tetragonal YC2, DFT-r2SCAN optimised crystal structure by LAK → resistivity–mean free path product for transport along a, constant-λ approximation 12.7 ×10⁻¹⁶ Ω m², resistivity–mean free path product for transport along c, constant-λ approximation 8.10 ×10⁻¹⁶ Ω m², ρ·λ (constant-MFP model, with ρ taken as 3/Tr σ) 10.7 ×10⁻¹⁶ Ω m²